{"compound": "monoclinic zirconium(IV) oxide", "system": "nitrogen in an interstitial position, charge 0, spin 1/2, about C1 symmetry, nucleus: Zr with 7 O at 2.10 to 2.32 Å and 1 N at 2.20 Å, 2.2 Å from the atom with the most spin", "method": "r²SCAN on HSE06 geometries", "remark": "this charge is never the stable one", "quadrupolar coupling constant of ⁹¹Zr [MHz]": 16.8, "spin-up minus spin-down electron count in the atom's Voronoi cell [electrons]": -0.004}